When gaseous VH(vinyl)3 (name: hydridotrivinylvanadium) is calculated with ωB97X-D3(BJ), the net atomic charge of vanadium in the Hirshfeld scheme is 0.28 e, the Hirshfeld atomic charge of the terminal H on the V centre is -0.11 e, the least positive Hirshfeld charge on one vinyl ligand is -0.18 e, the most positive Hirshfeld charge on one vinyl ligand is 0.00 e, the Hirshfeld spin density on V is 0.95 and the Hirshfeld spin population of the monatomic H ligand on the central V is -0.01.